Simulation summary

Within PBE+D3(BJ), the (001) clinopyroxene MgGeO₃ surface (space group C2/c) (5.1 Å film) (remark: doubtful: the cells may differ in a second way, such as a distortion that only some of them made, so their differences needn't come from the stated change) is found to have an ionization potential of 6.2 eV.